{"formula": "(101)-oriented alpha-cristobalite SiO2 with a silanol number of 4.9 OH/nm2 (all single silanols)", "case": "reaction O-Zr(NEtMe)3* + N2H4 → O-Zr(NEtMe)2(NHNH2)* + HNEtMe (co-reactant's ligand exchange; following O-H* + Zr(NEtMe)4 → O-Zr(NEtMe)3* + HNEtMe; the grafted Zr is bonded to one O and one OH of the surface), simulation cell of area 1.63 nm²", "xc": "HSE06-D3(BJ)//r²SCAN+rVV10 with a ωB97M-V cluster correction", "remark": "r2SCAN+rVV10 missed its lab check on barriers; a barrierless path may exist; a higher saddle may lie on the way; a lower path may exist", "activation energy from the adsorbed state [eV]": 0.84, "E(TS) − E(separated reactants) [eV]": 0.01}